| compound | symmetry | system | theory | remark | formation energy from the elements [eV per atom] | experiment |
|---|---|---|---|---|---|---|
| Rb2NaZrOF5 | I4mm | - | r2SCAN meta-GGA | - | -3.40 | - |
| Sc3Se2S2 | C2/m | - | DFT-LDA | doubtful: it includes the strain energy of another functional's geometry | -1.97 | - |
| Al3Sc6InGa2N12 | P-1 | - | r2SCAN+rVV10 | doubtful: it includes the strain energy of another functional's geometry | -1.49 | - |
| Sn2SiGeS4Se4 | P-1 | - | r2SCAN+D3(BJ) | - | -0.40 | - |
| Sc2Cu4AlGa5 | Cmmm | - | mBEEF | doubtful: it includes the strain energy of another functional's geometry | -0.39 | - |
| Cd3SnSe4 | I-42m | - | r2SCAN meta-GGA | - | -0.58 | - |
| TaWS2Se2 | Cm | sheet, 1 layer | r2SCAN+D3(BJ) | - | -0.84 | - |
| Al2SiO5 | Cmcm | - | HSE06 hybrid DFT | doubtful: it includes the strain energy of another functional's geometry | -2.96 | Al2SiO5 (phase not stated): formation enthalpy -619.5 kcal/mol (298 K) |
| WSnF5 | C2/c | - | DFT-LDA | doubtful: it includes the strain energy of another functional's geometry | -2.09 | - |
| Hf3TaSiC | Aem2 | - | MS-PBEl | - | -0.39 | - |
| BeHg3Te2S2 | Amm2 | - | GGA-PBEsol | - | -0.18 | - |
| PtPd2In | P4/mmm | - | PET-OMat-S (machine-learned potential) | - | -0.43 | - |
| PdNi3B2 | Fmm2 | - | SCAN+rVV10 | doubtful: it includes the strain energy of another functional's geometry | -0.19 | - |
| Hf3VCo4Si4 | Pm | - | SevenNet-0 (machine-learned potential) | - | -0.81 | - |
| TaMn2S6 | C2/m | 2D sheet, 1 ML | HSE06 hybrid DFT | doubtful: it includes the strain energy of another functional's geometry | -0.74 | - |
| Ba4Ca8Al3Pb | Cm | - | GGA-PBEsol | - | -0.17 | - |
| LaCoAl | P21/c | - | r2SCAN meta-GGA | - | -0.32 | - |
| Ta5Nb2C7 | R-3m | - | DFT-LDA | doubtful: it includes the strain energy of another functional's geometry | -0.63 | - |
| Fe2CoPtB2 | Fmm2 | - | HSE06 hybrid DFT | doubtful: it includes the strain energy of another functional's geometry | -0.13 | - |
| YCu2As2 | P-3m1 | - | r2SCAN-L | doubtful: it includes the strain energy of another functional's geometry | -0.67 | - |
| Ti2CoZn | P4/mmm | - | r2SCAN+rVV10 | - | -0.23 | - |
| La5NO2Se2S2 | C2/m | - | SevenNet-0 (machine-learned potential) | - | -2.50 | - |
| TiNb3C2N2 | I4/mmm | - | r2SCAN meta-GGA | - | -1.09 | - |
| Rb2NaRuF6 | Fm-3m | - | GGA-PBEsol | - | -2.37 | - |
| Sr2CaGa2Ge2 | Immm | - | r2SCAN+SOC | doubtful: it includes the strain energy of another functional's geometry | -0.68 | - |
| Hf6ZrTiN2 | Fm-3m | - | r2SCAN meta-GGA | - | -0.76 | - |
| RhAl3S6 | R-3 | - | HSE06 hybrid DFT | - | -1.02 | - |
| Mg5Pt6Al | Immm | - | GGA-PBEsol | - | -0.88 | - |
| ordered SrSe0.8Te0.2 | I4/m | - | BEEF-vdW | doubtful: it includes the strain energy of another functional's geometry | -2.05 | - |
| ZrTiPt2Si2 | R3m | - | GGA-PBEsol | - | -1.01 | - |
| Bi2Sb4STe8 | Cm | 2D sheet, 1 ML | r2SCAN+rVV10 | - | -0.13 | - |
| Na2Pb2S3 | C2/m | - | MACE-MPA-0 (machine-learned potential) | - | -0.77 | - |